compound; space group; system; theory; remark; result
rhombohedral CoNi(10-17); R-3m, No. 166; -; r2SCAN meta-GGA; -; E_vac − E_F 4.71 eV
monoclinic Mg3Ga2SnO8; P2/m, No. 10; -; HSE06 hybrid DFT; -; "calculated direct band gap 4.01 eV; calculated E_g^SOC 4.01 eV; D_calc 4.90 g/cm3; ΔE vs. competing phases 24 meV per atom"
orthorhombic Sc2Hf3; Cmcm, No. 63; -; r2SCAN meta-GGA; -; "G 51 GPa; Young's modulus of elasticity 127 GPa"
orthorhombic LaNiGa2(110); Cmcm, No. 63; no spin; r2SCAN meta-GGA; -; γ_surf 1.23 J/m²
tetragonal LiCu4Mg10In5Te20; I-4, No. 82; -; r2SCAN+rVV10; -; bulk modulus B 42 GPa
KLiO; Cmce; -; HSE06 hybrid DFT; -; cell volume per atom 14.8 Å³ per atom
rhombohedral ordered AlSb0.5As0.5; R3m, No. 160; H in an interstitial position; r2SCAN+rVV10, against HSE06's band edges; -; "E_C − E_D 0.89 eV; acceptor level above the VBM 0.29 eV; distance of the deepest charge transition level from the closer band edge 0.29 eV; formation energy of H_i⁺ at the VBM 1.54 eV"
AgNiO2; P21/m; -; r2SCAN meta-GGA; -; formation energy from the elements -0.75 eV/atom
NdY2Ta3O12; C2/c; (010) surface, against: SiC; r2SCAN meta-GGA; 4f levels left out; "ionization energy (IE) calculated with a semilocal XC functional 7.69 eV; electron affinity (semilocal DFT) 3.08 eV"
orthorhombic GeB2O4; Ama2, No. 40; -; HSE06 hybrid DFT; -; "calculated direct band gap 5.66 eV; calculated E_g^SOC 5.53 eV"
hexagonal ordered LiCaSb0.75As0.25; P-62m, No. 189; -; HSE06 hybrid DFT; -; "calculated direct band gap 1.71 eV; calculated E_g^SOC 1.58 eV"
rhombohedral Ni3Ga3Al; R3m, No. 160; -; r2SCAN meta-GGA; -; bulk modulus B 148 GPa
monoclinic MgAu2HfO4; P2/c, No. 13; -; r2SCAN meta-GGA; -; cell volume per atom 13.5 Å³ per atom
trigonal Cs2ZnInBi2; P3m1, No. 156; -; r2SCAN+rVV10; -; "D_calc 5.90 g/cm3; ΔE vs. competing phases 79 meV per atom; E_coh per atom 2.18 eV/atom; DOS at the Fermi level 0.27 per eV per atom"
tetragonal Mo31Rh5Al4; P4/mmm, No. 123; -; r2SCAN meta-GGA; -; magnetization M 0.00 μ_B/atom
orthorhombic Th8Zn5Ga3Si10(001); Amm2, No. 38; -; r2SCAN meta-GGA; -; E_ad (intact H2, r2SCAN) -0.13 eV
hexagonal Li5AlF8; P6_3mc, No. 186; -; HSE06 hybrid DFT; -; calculated electronic band gap 10.30 eV
orthorhombic Nb2WRe5N12; Amm2, No. 38; rich: N; r2SCAN meta-GGA; -; "surface energy of the easiest face's energetically favored termination at the upper limit of the N chemical potential 0.73 J/m²; WF of the most easily formed facet in its most stable termination at the nitrogen-rich chemical potential limit 7.44 eV"
cubic ordered W0.25Mo0.75; Fm-3m, No. 225; -; r2SCAN meta-GGA; -; "D_calc 12.47 g/cm3; ΔE vs. competing phases 1 meV per atom; E_coh per atom 6.22 eV/atom; DOS at the Fermi level 0.53 per eV per atom"
rhombohedral Cr4ZrN5(10-17); R-3m, No. 166; -; r2SCAN meta-GGA; -; γ_surf 1.82 J/m²
trigonal LiTi2N3; P-3m1, No. 164; -; r2SCAN meta-GGA; -; magnetization M 0.00 μ_B/atom
hexagonal Tb2MgNi9Zn3B3; P6/mmm, No. 191; -; r2SCAN meta-GGA; -; cell volume per atom 12.4 Å³ per atom
orthorhombic Sc5Hf5C2N8(010); Cmmm, No. 65; -; the study of adsorption in HSE06+D4 (starting from r2SCAN's structures); -; ΔE_H* (HSE06+D4) 0.47 eV
monoclinic TiTaVCo3Ge2Bi; Cm, No. 8; -; HSE06 hybrid DFT; -; calculated direct band gap 1.62 eV
orthorhombic MoO3(001); P2_12_12_1, No. 19; on: anion; r2SCAN meta-GGA; -; E_ads(H) on an anion -1.07 eV
CsNb2AsSe2; P-6m2; -; r2SCAN+rVV10; -; "D_calc 6.86 g/cm3; ΔE vs. competing phases 109 meV per atom; E_coh per atom 4.80 eV/atom; DOS at the Fermi level 0.19 per eV per atom"
hexagonal ZnTa4S8; P6_3/mmc, No. 194; -; r2SCAN meta-GGA; -; formation energy from the elements -1.19 eV/atom
catangasite (Ca3Ga3TaSi2O14); -; -; r2SCANh; -; formation energy from the elements -2.93 eV/atom
monoclinic Ca7Nb2O12(100); P2/c, No. 13; -; r2SCAN meta-GGA; -; γ_surf 0.86 J/m²
trigonal Zn3Se2S; P3m1, No. 156; -; DD-r2SCANH with spin-orbit coupling; -; calculated electronic band gap 2.89 eV
Lu3AlC3; Pnma; -; r2SCAN meta-GGA; -; formation energy from the elements -0.50 eV/atom
tetragonal VBO4; I4_1/amd, No. 141; -; DD-r2SCANH; -; minimum direct energy gap less the fundamental gap with the dielectric-dependent hybrid DD-r²SCANH 0.03 eV